| crystal | case | functional | remark | activation energy from the adsorbed reactant [eV] |
|---|---|---|---|---|
| reaction Rh(acac)(cod)* → Rh(cod)* + acac* on Rh(111) precovered with 5.7 CO per nm² | 1.57 nm² cell, acac: acetylacetonate, cod: 1,5-cyclooctadiene | RPBE//rev-vdW-DF2 | DFT didn't follow the whole path; the reactant is unbound in this method, so this means little | 0.15 |